Calculated properties

compound  case  functional  remark  result
exchange reaction Ta(CH3)2F3(g) + Al(CH3)3(g) → Ta(CH3)3F2(g) + Al(CH3)2F(g)  -  ωB97M-V//ωB97X-D3(BJ)  not checked against measurements  ΔH_r(T = 298 K) -14.1 kJ/mol; free enthalpy of reaction Δ_rG at 100 °C and 1 bar -15.9 kJ/mol; free enthalpy of reaction Δ_rG at 200 °C and 1 bar -16.3 kJ/mol; free enthalpy of reaction Δ_rG at 300 °C and 1 bar -16.6 kJ/mol; free enthalpy of reaction Δ_rG at 400 °C and 1 bar -17.0 kJ/mol
clean Ir(111) surface  C atom (bonded to O and 2 C; one of 3 alike) of intact adsorbed Ir(acac)3, coverage 0.63 per nm²  PBEsol ΔSCF on r²SCAN+rVV10 geometries  not checked against measurements; a charge-transfer final state, so the main line may lie higher  core-level C 1s binding-energy shift (relative to C bonded to O and 2 C in gaseous Ir(acac)3, after adding the adsorbate-free surface's work function) 0.27 eV
amorphous indium-zinc oxide (1:2 In:Zn)  O atom (bonded to 4 Zn; 3.92 Å from the defect) at interstitial H (charge +1; as a hydroxyl; nearest metals Zn at 2.3 Å, Zn at 2.5 Å, Zn at 2.5 Å, In at 2.6 Å and Zn at 2.7 Å)  DFT-r2SCAN  not checked against measurements; a learned potential made the glass; without the cell's charged background, about 0.2 eV higher per unit of positive charge; with the core hole its sign may differ  O 1s binding energy shift in the initial-state approximation, relative to the O mean in the pristine film 0.02 eV; initial-state oxygen 1s core-electron binding energy minus that of the same atom without the defect 0.40 eV
exchange reaction MoO2Br2(g) + Ga(CH3)3(g) → MoO2(CH3)Br(g) + Ga(CH3)2Br(g)  -  PBE0-D3(BJ)//ωB97X-D3(BJ)  not checked against measurements  enthalpy of the singlet transition state relative to the separated reactants at 298 K -2.5 kJ/mol